When the reaction Ga* + 3 F* + 2 Al(CH3)3(g) → Ga vacancy + GaF(CH3)2(g) + 2 AlF(CH3)2(g) at a top Ga atom (originally bonded to 5 F) on amorphous GaF3 (1.39 nm² cell) is calculated with rev-vdW-DF2//r²SCAN+rVV10 (remark: r2SCAN+rVV10 missed its lab check on which materials etch; one site of one small amorphous model), the overall reaction energy per atom removed is -0.27 eV.
We ran HSE06-D3(BJ)//r²SCAN+rVV10 on the reaction Zr* + 4 F* + 4 Hacac(g) → Zr vacancy + Zr(acac)4(g) + 4 HF(g) at a top Zr atom (originally bonded to 6 F) on (-111) face of β-ZrF4 (1.80 nm² slab cell) (remark: r2SCAN+rVV10 missed its lab check on which materials etch) and found that its overall reaction energy per atom removed is 2.59 eV.
We ran PBE0-D3(BJ) on r²SCAN+rVV10 geometries on one NH3 molecule in BPSG (Si28B6P4O75 model, Si:B:P = 14:3:2) (lowest-energy interstitial site of one cell, centre 2.04 Å from the nearest pristine host atom, shortest contact with the host N···B 1.61 Å) (remark: not checked against measurements; the glass is a bond-switching model) and found that its binding energy of the dissolved species in the host (free gas as zero, negative if bound) is -1.51 eV.
We ran hybrid DFT (HSE06) on a platinum substitutional on silicon (PtSi) in alpha-quartz silicon dioxide and found that its nearest-neighbor Pt-O distance (charge state -2) is 2.01 Å, its off-center distance of the Pt dopant, charge state -2 is 0.02 Å, its nearest-neighbor Pt-O distance (charge state -4) is 2.03 Å and its off-center distance of the Pt dopant, charge state -4 is 1.31 Å.
When interfacial F at coincident Mo(110)/3C-SiC(111) (Si-terminated) (Γ = 1/0.84 atoms/nm², 6:5 interface supercell, twisted by 19.5°, SiC lattice strained 2.3% and 0.2%) is calculated with DFT (PBEsol) (remark: the same calculation in r2SCAN missed its lab check; an idealized interface, with no sites tried inside the SiC; includes a transfer of charge that parted faces wouldn't have), the Rice-Wang change in cleavage work per impurity atom (negative when embrittling), impurity left on the SiC side of the cleaved interface is -4.35 eV.
We ran HSE06 on r²SCAN geometries on an O atom (bonded to 2 In and 2 Zn; 3.09 Å from the defect) at interstitial H (charge -1; as H on metal; nearest metals In at 1.8 Å, Ga at 2.4 Å, Zn at 2.6 Å, Zn at 2.7 Å and Ga at 3.3 Å) in amorphous mixed oxide of indium, gallium and zinc in the atomic proportions 1:1:4 (remark: such values missed their lab check; a learned potential made the glass; usually not the lowest form at this charge) and found that its ¹⁷O QCC (C_Q) is -2.21 MHz.
When wurtzite Al0.67Sc0.33N with Ti on 4.17% of the cation sites and C on 4.17% of the anion sites (0 GPa, Al30Sc16Ti2C2N46 quasirandom supercell, single configuration, one polar domain) is calculated with DFT (LDA) (remark: not checked against measurements), the 33 component of the piezoelectric stress tensor e is 3.09 C/m², the 31 component of the piezoelectric stress tensor e is -0.82 C/m², the 15 component of the piezoelectric stress tensor e is -0.22 C/m² and the e31,f is -3.32 C/m².
We ran rev-vdW-DF2 on the reaction Ru(EtCp)* → Ru* + (EtCp)* on Al-terminated RuAl(100) (remark: this method puts whole depositions too far uphill) and found that its reaction energy for separately adsorbed reactants and products is 1.53 eV.
We ran DD-PBE0 on HSE06 geometries on Si on C's site next to a vacancy of C in 4H-SiC in P63mc (4H polytype, charge -1, spin 1/2, on the quasi-cubic site of C and the quasi-cubic site of C, about C1 symmetry, nucleus: C with 4 Si at 1.87 to 1.96 Å, 4.64 Å from the atom with the most spin, mean of 2 alike) and found that its ¹³C Fermi contact term a is 53.2 MHz, its ¹³C anisotropic hyperfine parameter b (A∥ = a + 2b) is 4.54 MHz and its site spin magnetisation (Voronoi-cell integration) is 0.061 electrons.
We ran r²SCAN+rVV10 on a single Cr adatom on freestanding graphene with a six-atom vacancy where one complete ring is removed (adsorption minimum, periodically repeated 66-atom sheet) and found that its Φ (atom side) is 4.89 eV.
We ran RPBE//rev-vdW-DF2 on the reaction CHNC* → HCN* + C* on Mo(111) and found that its energy barrier for the surface reaction from the adsorbed initial state is 1.06 eV.
When Hf-terminated CrB-type HfAl(010) with a flat, clean surface (cut with its top layer 1.00 Å above the next (Al) layer, primitive surface cell) is calculated with PBEsol + SOC + Boltzmann transport (remark: the same calculation in r2SCAN missed its lab check on pure metals), the surface diffuseness 1 − p (0 = fully specular) is 0.072, the resistivity size-effect coefficient per surface, Δρ × t, thick-film limit, average over current directions is 1.45 μΩ cm nm, the excess resistivity × film thickness per surface, thick-film limit, for current flow along [100] is 0.31 μΩ cm nm, the excess resistivity × film thickness per surface, thick-film limit, for current flow along [001] is 2.59 μΩ cm nm, the complement of the specularity parameter, 1 - p, before structural relaxation (0 for specular scattering) is 0.055 and the resistivity size-effect coefficient per surface, Δρ × t, thick-film limit, diffuse limit (p = 0) is 20.05 μΩ cm nm.
We ran r²SCAN-D4//ωB97X-D3(BJ) on gaseous YI2 (name: yttrium diiodide) (remark: not checked against measurements) and found that its vertical ionization energy is 6.44 eV, its adiabatic IP is 6.37 eV and its electron affinity (adiabatic) is 1.41 eV.
When a Si atom (bonded to H and 3 Cl) of intact adsorbed SiHCl3 on clean (001) face of TiSi2 in the C54 structure (0.64 nm⁻² coverage) is calculated with PBEsol ΔSCF on r²SCAN+rVV10 geometries (remark: not checked against measurements; the thin slab distorts; the surface is metastable, as it has a lower form; at best metastable, as a reacted form is lower), the Si 2p3/2 core-level shift relative to Si bonded to H and 3 Cl in gas-phase SiHCl3, with the work function of the adsorbate-free surface added is -2.58 eV.
When the reaction Si-O + HF → Si-F + H-O of one molecule with one Si-O bond in organosilicate glass (SiCOH) with CH2 as a quarter of its bridges (modelled as Si32C16O48H32) (at one 1.63 Å bond picked for a low transition state, with the attacked Si bonded to 3 O and 1 C, and the leaving O to 2 Si at an angle of 138° to the bond) is calculated with transition-state theory on r²SCAN+rVV10 (remark: not checked against measurements; the glass is a bond-switching model; may be several orders of magnitude too high; the highest of 2 saddles; no tunnelling or back reaction), the decadic logarithm of the rate coefficient in s⁻¹ for a molecule in the site neighbouring the bond at 25 °C is -2.0 and the log10 per-bond rate (s⁻¹, equilibrated with 1 bar of gas, 25 °C) is -2.0.
We ran DFT (r2SCAN) on an O atom (bonded to 1 In and 2 Ga; 3.54 Å from the defect) at an O vacancy holding one H (charge +1; as H on metal; the missing O was bonded to 2 In, 1 Ga and 1 Zn; nearest metals Ga at 1.8 Å, Zn at 2.0 Å, In at 2.5 Å, In at 3.1 Å and In at 3.7 Å) in low-density a-InGaZnO4 (ρ = 5.24 g/cm³) (remark: not checked against measurements; a learned potential made the glass; without the cell's charged background, about 0.2 eV higher per unit of positive charge; with the core hole its sign may differ) and found that its O 1s XPS binding energy shift (initial-state approximation) referenced to the mean of all O sites in the defect-free film is 0.07 eV and its ΔEB(O 1s, initial state) with respect to the same site in the defect-free cell is -0.27 eV.
We ran PBE0-D3(BJ)/SMD//B3LYP-D4 on HF2⁻-induced splitting of SiF3-OSi(OH)2F (SiO2 model cluster) at its Si–O bond under aqueous conditions (3 additional explicit H₂O, etchant at 1 mol L⁻¹, associative reaction path) (remark: this method missed its lab check; in ωB97M-V/SMD it lies below a neighboring minimum, so is no barrier from that side) and found that its TS3 free energy referenced to the free reactants (H transfer, 25 °C) is -40.5 kJ mol⁻¹.
We ran PBE0-D3(BJ)//ωB97X-D3(BJ) on the reactant complex (RC) for the insertion reaction TaBr5 + SiF2 → Ta(SiBrF2)Br4 in the gas phase (spin multiplicity 1) (remark: not checked against measurements) and found that its H − H(separated reactants) at 298 K is -41.0 kJ mol⁻¹.
We ran DFT (LDA) on the anatase polymorph of TiO2 with 1 Er and 1 Ta incorporated substitutionally at Ti sites for every 8 formula units (lowest-energy config. found, stress σ = 0) (remark: the same calculation in r2SCAN+rVV10 missed its lab check; these methods wrongly put other TiO2 phases below rutile) and found that its total energy referenced to the rutile polymorph is -33.3 meV per formula unit.
We ran RPBE//PBE0-D3(BJ) on the gas-phase reaction Al(MeCp)Cl2 → AlHCl2 + cyclo[C(CH2)CHCHCHCH] (remark: the same calculation in ωB97M-V missed its lab check on main-group barriers; a bond opens before this saddle, over an unknown barrier) and found that its activation enthalpy at 298 K (one step) is 177.5 kJ mol⁻¹.
When an yttrium substitutional on aluminum (YAl) in cubic aluminium phosphide (neutral, defect concentration 1 × 10²⁰ cm⁻³) is calculated with HSE06 (partly with r²SCAN force constants) + T-matrix and Boltzmann transport (remark: the same calculation in r2SCAN missed its lab check; from a small supercell, whose images affect the defect strongly), the 200 K lattice thermal conductivity is 58.6 W/m-K, the 400 K lattice thermal conductivity is 34.7 W/m-K and the 600 K lattice thermal conductivity is 24.9 W/m-K.
When a N2_i molecule in a-In-Ga-Zn-O at an In:Ga:Zn atomic ratio of 2:3:1 (at the edge of a void, where it stays intact as N2 at net charge 0, one N attached to In at 2.53 Å and the other with no metal neighbor, electron chemical potential at the CBM, N2 gas reservoir) is calculated with HISS (remark: a learned potential made the glass; not checked against measurements; without dispersion; one site in one model), the E_f (q = 0) is 1.54 eV.
We ran hybrid DFT (HSE06) on selenium adatom on a single layer of GaSe in vacuum, with no substrate (remark: the defect holds the carrier little better than the perfect sheet does; the same atoms are lower as another defect; such values missed their lab check) and found that its (−/2−) thermodynamic transition level above the valence band edge is 3.44 eV, its (−/2−) thermodynamic transition level below the conduction band edge is -0.59 eV and its defect level ε(-1/-2) with respect to the vacuum level is -2.87 eV.
We ran one-shot HSE06 on r²SCAN+rVV10 orbitals and geometries on a free-standing ZrO2 slab (parent phase: polar orthorhombic Pca21, orientation: (001), cation layers: 6) (titanium substituted for zirconium in the surface cation layer on the positive polar side, 1 per 53 Å² (1×2) cell, each cell with 2 OH⁻ added on the positive side and 2 H⁺ on the negative, polar axis along c) (remark: not checked against measurements; sensitive to the arrangement of H; the k-mesh can miss a band edge) and found that its ionization energy (IE) of the surface toward which the polarization points is 7.49 eV, its IP (P⁻ surface) is 6.66 eV, its χ (P⁺ surface) is 2.30 eV, its EA of the negatively polarized surface is 1.47 eV and its calculated bandgap energy (counting any surface states) is 5.19 eV.